DFT results

IrF adsorbed on Si-terminated IrSi(011) (axes b < a < c) / rev-vdW-DF2 / shortest bond from adsorbate Ir to surface Si 2.25 Å / shortest bond from adsorbate Ir to surface Ir 2.60 Å / Ir-F bond length within the adsorbate 1.93 Å
IrF6 on Si-precovered Ir(111) (7.8 Si/nm²), lateral cell area: 1.03 nm² / rev-vdW-DF2 (remark: the surface itself rearranges; an adsorbed state may be short-lived; it may split as it lands) / shortest bond from adsorbate Ir to surface Si 2.54 Å / shortest bond from adsorbate F to surface Si 1.63 Å / longest Ir-F bond length within the adsorbate 2.34 Å